Simulation summary

A (111)-oriented surface of cubic NiGaSi [F-43m] (sites: 2) was studied in the study of adsorption in the RPA (on RPBE's orbitals and structures), where its RPA energy of H at the top site relative to its most stable non-top site equals -0.30 eV.